Simulation summary

formula & symmetry & theory & result \\
\hline
Al$_{3}$Au$_{8}$La$_{3}$ & C2/m & r²SCAN & elastic constant (C11) 111 GPa; elastic constant (C12) 84.3 GPa; elastic constant (C13) 67.3 GPa; elastic constant (C22) 161 GPa; elastic constant (C23) 80.6 GPa; elastic constant (C33) 151 GPa \\
Mn$_{2}$V$_{3}$ & P4/mmm & r²SCAN & resistivity times mean free path along worst axis 26.1 ×10⁻¹⁶ Ω m²; spin polarisation of current -15 % \\
In$_{3}$Zr$_{5}$S & P6$_{3}$/mcm & r²SCAN & electrons per atom (filled shells, Zr 4d) 3.0; band centre from the Fermi level (filled shells, Zr 4d) -1.82 eV; electrons per atom (filled shells, In 5s) 1.1; band centre from the Fermi level (filled shells, In 5s) -5.86 eV; electrons per atom (filled shells, In 5p) 2.4; band centre from the Fermi level (filled shells, In 5p) -1.95 eV \\
ZnAu$_{6}$Ti$_{2}$ & C2/m & r²SCAN & absorption of a small sphere in water (400 to 700 nm) 13 μm²/μm³; absorption of a small sphere in water (700 to 1350 nm) 4.6 μm²/μm³ \\
C2H6PONSCl2 & #2 & r²SCAN & r2SCAN gap without the coupling 4.29 eV \\
W$_{3}$CuY$_{4}$Ba$_{8}$O$_{24}$ & I4/mmm & HSE & calculated band gap with spin-orbit coupling 2.32 eV \\
Zn$_{2}$CuMgSr & Imm2 & r²SCAN & mean Bader charge (Sr) 1.34 e; mean Bader charge (Mg) 1.37 e; mean Bader charge (Cu) -1.14 e; mean Bader charge (Zn) -0.78 e \\
W$_{3}$PaCs$_{2}$O$_{12}$ & R$\bar{3}$m & r²SCAN & width of hyperbolic range 0.01 eV; mean interband ε2 from 800 to 2500 nm 0.18 \\
RaBrF & P4/nmm & r2SCAN+rVV10 shifted to the HSE06 gap & refractive index at long wavelengths 1.78; electronic permittivity 3.15; refractive index at 589 nm 1.80; birefringence at long wavelengths 0.011; birefringence at 589 nm 0.012; Abbe number 45 \\
ZnCuAs$_{2}$O$_{7}$ & P2$_{1}$/c & r2SCAN+U & largest spin moment within a sphere 0.74 μB; best other order less best altermagnet -0.3 meV per magnetic atom \\
Cs$_{4}$AsH & C2/c & r2SCAN+rVV10 & electrons per atom (filled shells, Cs 5p) 5.9; band centre from the valence band top (filled shells, Cs 5p) -10.06 eV; electrons per atom (filled shells, As 4s) 1.8; band centre from the valence band top (filled shells, As 4s) -8.29 eV; electrons per atom (filled shells, As 4p) 4.8; band centre from the valence band top (filled shells, As 4p) -0.33 eV \\
Mg$_{3}$KCs$_{4}$F$_{12}$ & Im$\bar{3}$m & r²SCAN & formation energy -3.18 eV per atom \\
ZrNi$_{2}$K$_{2}$S$_{4}$ & P$\bar{1}$ & r²SCAN & mean Bader basin volume (K) 19.9 Å³; mean Bader basin volume (Ni) 12.3 Å³; mean Bader basin volume (Zr) 12.6 Å³; mean Bader basin volume (S) 26.4 Å³ \\
RhMn$_{2}$Sr$_{3}$O$_{9}$ & P$\bar{3}$m1 & r2SCAN+U & reflectance (450 nm) 18 %; reflectance (550 nm) 23 %; reflectance (633 nm) 31 %; reflectance (650 nm) 30 % \\
AlAuSe$_{2}$ & P2$_{1}$/m & r2SCAN+rVV10 & interband ε2 (0.5 eV) 7.7; interband ε2 (0.75 eV) 27; interband ε2 (1 eV) 11; interband ε2 (1.25 eV) 5.9; interband ε2 (1.5 eV) 4.1; interband ε2 (2 eV) 2.9 \\
TbAl3 & R-3m & r²SCAN & interband ε2 (3 eV) 20; interband ε2 (5 eV) 7.5 \\